Simulation summary

- Hf2TiMoSi4 in Pmmm, no. 47, at a pressure of 6 GPa: SCAN (remark: doubtful) density of states N(E) averaged over approximately EF ± 0.2 eV 0.491 states/eV per atom
- simple cubic Bi in Pm-3m, no. 221: revPBE+D3 density of states N(E) averaged over approximately EF ± 0.2 eV 0.546 states/eV per atom, average Fermi velocity 16.90 10⁵ m/s
- TiNbCl6 in Fm-3m, no. 225: PBEsol density of states N(E) averaged over approximately EF ± 0.2 eV 0.607 states/eV per atom
- B2 AlNi, at the lattice parameters of AlCu: SCAN density of states N(E) averaged over approximately EF ± 0.2 eV 0.435 states/eV per atom, average Fermi velocity 7.191 10⁵ m/s, largest single-site spin moment (m_max) 0.000 μ_B